Calculated properties

Formula & Space group & System & Functional & Remark & Result \\
\hline
SnGeO3 & P21/m & - & LDA & - & m_e* 0.46 m₀ \\
MoMn₂Al₅ & I4/mmm, No. 139 & -3% uniaxial strain along [100] & HSEsol & doubtful & energy relative to the unstrained structure 6.365 meV per atom; stress along the uniaxial loading direction (positive for tension) -4.415 GPa \\